Simulation summary

optB88-vdW gives Au2HgO4 (I41/a, #88) a directionally averaged hole effective mass (harmonic mean) of 2.500 mₑ.

r²SCAN+rVV10 gives a sheet of TlNbOBr4 (C2) (2 layers) a directionally averaged hole effective mass (harmonic mean) of 0.542 mₑ.

WC predicts that Mg3SnSTeSe2 (Cm, #8) has a directionally averaged hole effective mass (harmonic mean) of 0.433 mₑ and an energy of mixing ΔE_mix (reference states: Mg3SnSSe3 and Mg3SnSTe3, both in space group Cm) of 12.59 meV per atom.

PBEsol gives Ba2AuS2Cl (C2/m) (remark: doubtful: the cells may differ in a second way, such as a distortion that only some of them made, so their differences needn't come from the stated change) a directionally averaged hole effective mass (harmonic mean) of 1.528 mₑ.

vdW-DF3-opt2 gives W3Mo2S7Se3 (Cm) a directionally averaged hole effective mass (harmonic mean) of 0.757 mₑ.

r²SCAN gives SrGa2S4 (I422) a directionally averaged hole effective mass (harmonic mean) of 0.866 mₑ, a G_Hill of 25.05 GPa, a Young's modulus (Voigt–Reuss–Hill average) of 62.09 GPa, an elastic stiffness constant C11 of 61.11 GPa, an elastic stiffness constant C12 of 24.02 GPa and an elastic stiffness constant C13 of 19.25 GPa.

HSE06 gives K2Cu2SiC3 (I4mm, #107) a directionally averaged hole effective mass (harmonic mean) of 1.056 mₑ and an energy of mixing ΔE_mix (reference states: KCuC2 and KCuSi2, both in space group P4/mmm) of 163.7 meV per atom.

LDA predicts that AgCd2AlS4 (I-42m, #121) (remark: doubtful) has a directionally averaged hole effective mass (harmonic mean) of 1.228 mₑ.